DFT results

crystal  space group  case  functional  remark  hole eff. mass (directional harmonic avg.) [m₀]
CB4Cl6O  No. 160  +4.5% [0001]/[11-20] shear strain  r2SCAN+D3(BJ)  doubtful: the result may have an error that comes from the set-up or the analysis  3.860